Calculated properties

| Compound | Space group | Theory | Remark | E_mix (ref. InGaP2 and InAlP2, both P3m1) [meV per atom] |
|---|---|---|---|---|
| ordered In0.5Al0.375Ga0.125P | P3m1 | RPBE | doubtful: it includes the strain energy of another functional's geometry | 0.848 |